Simulation summary

Q: What does r2SCAN+rVV10 give for LiSb$_{3}$Zr$_{2}$ (#115)?
A: The density is 6.75 g/cm³, the energy above competing phases is 117 meV/atom, the cohesive energy is 4.30 eV/atom and the states at Fermi level is 0.33 per eV per atom.

Task: estimate the r2SCAN+rVV10 result for BaP$_{2}$Sn$_{2}$ (#166).
Answer: density 5.29 g/cm³, energy above competing phases 5 meV/atom and cohesive energy 3.85 eV/atom

Q: What does PBEsol give for Be$_{2}$MgTe$_{3}$ (#44)?
A: The density is 4.64 g/cm³ and the energy above competing phases is 45 meV/atom.

Task: estimate the r2SCAN result for Ba2Zn3Al (P-6m2).
Answer: density 4.74 g/cm³, energy above competing phases 60 meV/atom, cohesive energy 2.21 eV/atom and states at Fermi level 0.69 per eV per atom

Q: What does r2SCAN give for Fe$_{2}$Ni$_{3}$ (#12)?
A: The density is 8.65 g/cm³, the energy above competing phases is 41 meV/atom, the cohesive energy is 4.72 eV/atom and the states at Fermi level is 0.66 per eV per atom.

Task: estimate the r2SCAN+U result for Ag$_{2}$CaO$_{4}$ (#88).
Answer: density 5.99 g/cm³ and energy above competing phases -82 meV/atom

Q: What does r2SCAN give for LaS$_{6}$Tb$_{4}$ (#63)?
A: The density is 6.36 g/cm³, the energy above competing phases is 11 meV/atom and the states at Fermi level is 0.30 per eV per atom.

Q: What does r2SCAN+rVV10 give for AgBaFTe (#129)?
A: The density is 6.65 g/cm³, the energy above competing phases is -57 meV/atom and the cohesive energy is 4.41 eV/atom.

Q: What does r2SCAN give for Sc3TaN4 (Cmmm)?
A: The density is 7.01 g/cm³, the energy above competing phases is 35 meV/atom, the cohesive energy is 6.88 eV/atom and the states at Fermi level is 0.21 per eV per atom.

Q: What does r2SCAN+rVV10 give for CdCu$_{2}$GeSe$_{2}$Te$_{2}$ (#42)?
A: The density is 5.92 g/cm³, the energy above competing phases is 30 meV/atom and the cohesive energy is 3.28 eV/atom.

Q: What does r2SCAN+rVV10 give for Bi$_{4}$O$_{7}$ (#2)?
A: The density is 9.32 g/cm³, the energy above competing phases is -9 meV/atom and the cohesive energy is 4.00 eV/atom.

Q: What does r2SCAN give for Pu2ZnGa3 (P6/mmm)?
A: The density is 10.39 g/cm³, the energy above competing phases is 3 meV/atom, the cohesive energy is 3.25 eV/atom and the states at Fermi level is 1.08 per eV per atom.

Task: estimate the r2SCAN+rVV10 result for In$_{2}$S$_{4}$Zn (#160).
Answer: density 4.42 g/cm³, energy above competing phases 78 meV/atom and cohesive energy 3.51 eV/atom
Experiment gives In2S4Zn ((III)a layered polytype, R3m) a density of 4.38 g/cm³.

Q: What does r2SCAN+rVV10 give for Te$_{7}$Y$_{4}$ (#111)?
A: The density is 6.29 g/cm³, the energy above competing phases is 38 meV/atom, the cohesive energy is 4.67 eV/atom and the states at Fermi level is 0.13 per eV per atom.

Task: estimate the r2SCAN+U+rVV10 result for Fe$_{9}$O$_{24}$Ti$_{7}$ (#1).
Answer: density 4.85 g/cm³ and energy above competing phases 9 meV/atom

Task: estimate the r2SCAN result for BaLi$_{2}$Pb$_{3}$ (#191).
Answer: density 7.50 g/cm³, energy above competing phases 5 meV/atom, cohesive energy 2.78 eV/atom and states at Fermi level 0.35 per eV per atom

Task: estimate the r2SCAN result for BaAgScTe3 (Cmcm).
Answer: density 6.01 g/cm³, energy above competing phases 24 meV/atom and cohesive energy 3.97 eV/atom

Q: What does r2SCAN+U give for alpha-O$_{5}$SV?
A: The density is 3.40 g/cm³ and the energy above competing phases is 16 meV/atom.
As measured, it has a density of 3.36 g/cm³ (α, powder, X-ray density).

Q: What does r2SCAN+rVV10 give for GaPd$_{2}$Se (#11) (ISPIN = 1)?
A: The density is 8.83 g/cm³, the cohesive energy is 4.08 eV/atom and the states at Fermi level is 0.483 per eV per atom.

Q: What does r2SCAN give for tetragonal LaC2 (I4/mmm)?
A: The density is 5.26 g/cm³, the energy above competing phases is -16 meV/atom, the cohesive energy is 6.71 eV/atom and the states at Fermi level is 0.33 per eV per atom.
As measured, it has a density of 5290 kg/m³, or 5.29 g/cm³ (CaC2 type).

Task: estimate the r2SCAN+rVV10 result for GeTe2 (I-42d).
Answer: density 5.36 g/cm³, energy above competing phases 25 meV/atom and cohesive energy 3.04 eV/atom

Q: What does r2SCAN give for NdS$_{6}$Tm$_{3}$ (#11)?
A: The density is 6.12 g/cm³ and the energy above competing phases is -9 meV/atom.

Q: What does r2SCAN give for HfFe6Al6 (Immm)?
A: The density is 6.35 g/cm³, the energy above competing phases is -15 meV/atom, the cohesive energy is 4.63 eV/atom and the states at Fermi level is 0.41 per eV per atom.

Task: estimate the r2SCAN result for LaN$_{2}$Sr$_{2}$ (#166).
Answer: density 4.52 g/cm³, energy above competing phases 10 meV/atom, cohesive energy 4.43 eV/atom and states at Fermi level 0.17 per eV per atom